Calculated properties

crystal; space group; case; functional; remark; calculated bandgap energy [eV]; measured
tetragonal Sr2Ag2CoO2S2; I4/mmm, No. 139; -; DFT (PBEsol); -; 0.00; -
Co2AlGa2; P-3m1; -; r2SCAN meta-GGA; -; 0.00; -
tetragonal AgAlGeSe4; I-4, No. 82; -; vdW-DF-cx; -; 1.36; AgAlGeSe4 (phase not stated): band gap 2.02 eV
rhombohedral VPbO2; R-3m, No. 166; uniaxial ε_[11-20] = +2%, ε_⊥ = 0; HSE06 hybrid DFT; -; 0.00; -
orthorhombic Bi2TeO6; Ccce, No. 68; constrained to the Bi2SeO6 lattice; r2SCAN meta-GGA; -; 1.69; -
orthorhombic ordered In0.5Al0.5As0.5Sb0.5; Pmm2, No. 25; pressure: 0.5 GPa; DFT-LDA; doubtful: the gap is so narrow that the bands may be crossed or inverted; 0.11; -
L12 TaRh3; -; uniaxially strained by -1.2% along [001]; HSE06 hybrid DFT; -; 0.00; -
monoclinic InGeTe; C2/m, No. 12; -; r²SCAN+rVV10; -; 0.00; -
orthorhombic W2RuNi; Pmm2, No. 25; uniaxially strained by +1% along [001]; r2SCAN meta-GGA; -; 0.00; -
Ti3TaNb2W3Al3; Imm2; -1% biaxial strain in the (001) plane; DFT-LDA; -; 0.00; -
Cd4MgS5; I-4m2; -; DD-RSH-CAM; -; 3.03; -
rhombohedral ordered In0.6Ga0.4N; R3m, No. 160; -; DFT (PBEsol); doubtful: the gap is so narrow that the bands may be crossed or inverted; 0.02; -
monoclinic LaGaZn; C2/m, No. 12; -; HSE06 hybrid DFT; -; 0.00; -
Sr2Ru2NiIrAs4; C222; -3.6% biaxial strain in the (010) plane; HSE06 hybrid DFT; -; 0.00; -
monoclinic ordered Hf0.5Zr0.5S2; P2/m, No. 10; uniaxially strained by -1% along [010]; HSE06+D3; -; 1.73; -
Ga5Al3N8; P3m1; -; DFT (PBEsol); -; 2.41; -